Simulation summary

SevenNet-0 (machine-learned potential) gives a neutral Li vacancy (site 2 of 3) in Li2US3 (space group C2/m) (36-atom cell, from the pure elements) a formation enthalpy of 1.68 eV.
r2SCAN+D3(BJ)-ATM gives neutral V(Pd) (site 2 of 3) in La₂Pd₄As₃P (space group #115) (40 atoms per supercell, pure elements as reference) a formation enthalpy of 1.14 eV.
r2SCAN predicts that neutral V(F) (5-fold site) in Fr₄TlF₅ (space group #79) (40 atoms per supercell, pure elements as reference) has a formation enthalpy of 5.20 eV.
HSE06+D3(BJ) gives neutral V(Sn) (site 2 of 2) in HfZrSn₂S₈ (space group #10) (24 atoms per supercell, pure elements as reference) (remark: doubtful: it includes the strain energy of another functional's geometry) a formation enthalpy of 4.98 eV.
HSE06 predicts that neutral Vac(N) (site 2 of 5) in Zr₅V₂C₂N₅ (space group #1) (28 atoms per supercell, pure elements as reference) (remark: doubtful: it includes the strain energy of another functional's geometry) has a formation enthalpy of 2.54 eV.
PBEsol predicts that a neutral H interstitial in Al4N3P (space group Cmc21) (48-atom cell, from the pure elements) has a formation enthalpy of 1.38 eV.
rev-vdW-DF2 predicts that neutral Cᵢ in BaPt₂InSn (space group #2) (30 atoms per supercell, pure elements as reference) (remark: doubtful: it includes the strain energy of another functional's geometry) has a formation enthalpy of 2.37 eV.
HSE06 predicts that neutral Alᵢ in Y₂Cu₃Zn₄Al (space group #115) (40 atoms per supercell, pure elements as reference) (remark: doubtful: it includes the strain energy of another functional's geometry) has a formation enthalpy of 0.83 eV.
rVV10 gives neutral Hᵢ in TaPtSSe₃ (space group #156) (24 atoms per supercell, pure elements as reference) a formation enthalpy of 0.24 eV.
BEEF-vdW predicts that neutral P(As) (site 4 of 4) in Al₄B₃P₃As₄ (space group #160) (56 atoms per supercell, pure elements as reference) (remark: doubtful: it includes the strain energy of another functional's geometry) has a formation enthalpy of -0.82 eV.
PBEsol predicts that neutral V(P) (site 4 of 6) in In₆AlP₆Sb (space group #160) (42 atoms per supercell, pure elements as reference) (remark: doubtful: it relaxed to a cell whose proportions differ from the given one's by over 8%) has a formation enthalpy of 2.57 eV.
HSE06 predicts that neutral V(O) (2-fold site) in NaBiHf₂O₆ (space group #12) (30 atoms per supercell, pure elements as reference) (remark: doubtful: it includes the strain energy of another functional's geometry) has a formation enthalpy of 4.62 eV.
PBEsol gives a neutral In vacancy (site 2 of 5) in In5Ga2P3As4 (space group Cm) (42-atom cell, from the pure elements) a formation enthalpy of 2.96 eV.
HSE06 predicts that neutral V(Te) in La₃Bi₂Te (space group #164) (24 atoms per supercell, pure elements as reference) (remark: doubtful: it includes the strain energy of another functional's geometry) has a formation enthalpy of 4.48 eV.
optB88-vdW predicts that neutral V(Hf) (14-fold site) in Hf₆IrSb₂ (space group #157) (27 atoms per supercell, pure elements as reference) (remark: doubtful: it includes the strain energy of another functional's geometry) has a formation enthalpy of 2.39 eV.
r2SCAN predicts that a neutral In vacancy (site 2 of 2) in Mg12AuIn3 (space group P4/mmm) (32-atom cell, from the pure elements) (remark: doubtful) has a formation enthalpy of 1.40 eV.